At the r2SCAN + Boltzmann transport with a constant mean free path level, Rh2Si (Pnma) (r2SCAN structure, axes b < a < c) (remark: this method missed its lab check; the bands' parts of the mean Hall coefficient nearly cancel, so unequal scattering could change even its sign) shows an ordinary weak-field Hall coefficient at 295 K (negative if electron-like) (field along a) of 0.212 ×10⁻¹⁰ m³/C, an ordinary weak-field Hall coefficient at 295 K (negative if electron-like) (field along b) of -2.12 ×10⁻¹⁰ m³/C, an ordinary weak-field Hall coefficient at 295 K (negative if electron-like) (field along c) of -3.27 ×10⁻¹⁰ m³/C and an ordinary weak-field Hall coefficient at 295 K (negative if electron-like) (averaged over directions) of -1.73 ×10⁻¹⁰ m³/C.